Formula & Space group & System & Functional & E$_{vac}$ − E$_{CBM}$ [eV] \\
\hline
ScCu$_3$In$_2$O$_6$(010) & No. 12 & 4.9 Å thick film & LDA & 4.3 \\
diamond cubic Si(111) & - & 15.7 Å thick hydrogen-passivated film & r²SCAN & 3.8 \\
ordered Mg$_{0.5}$Zn$_{0.5}$O(11$\bar{2}$0) & No. 166 & 9.0 Å thick film & PBEsol & 3.7 \\
GeBi$_2$Te$_4$ & No. 166 & atomically thin sheet, layer count 2 & vdW-DF-cx & 4.2 \\
GeSi$_2$C$_2$Sn(010) & No. 8 & 6.9 Å thick film & PBE & 4.4 \\
NbVO$_5$(010) & No. 8 & 7.5 Å thick film & RPBE & 4.8 \\
Al$_3$Se$_2$S & - & atomically thin sheet & PBE0@PBE & 3.4 \\
ZrSnN$_2$Cl$_2$ & No. 12 & atomically thin sheet, 1 monolayer & PBE+D3(BJ) & 5.7 \\